Simulation summary

ordered ZnSe₀.₇₅S₀.₂₅ [No. 8] by SevenNet-0 (machine-learned potential) -> energy relative to the composition-weighted average of ZnSe and ZnS in their P63mc forms 8.480 meV per atom